Computed values

- [Ru(C₉H₆NO)(H₂O)₄]2+ cation in aqueous media, octahedral, doublet, ligand bound by 1 phenolic O and 1 ring N; ligand, in any protonation state: 8-hydroxyquinolinate: ωB97M-V/SMD//B3LYP-D4 with no outer waters Wiberg bond order from Ru to the ligand's phenolic O 0.68, Ru-N(ring) bond order (Wiberg) 0.49, lowest Ru–H2O bond order (Wiberg) 0.26, maximum ruthenium–water bond order (Wiberg) 0.37